{"compound": "gallium aluminum nitride GaAl2N3", "space_group": "No. 156", "system": "P3m1 configuration, 17% heteroatomic pairs", "method": "PBEsol", "volume [A^3/atom]": 10.8}